Computed values

Ga2AlAs3 (P3m1), neutral As vacancy (next to 1 Al and 3 Ga), 24-atom cell; PBE (remark: doubtful); net spin moment of the cell 0.270 μB; largest spin moment on one atom 0.025 μB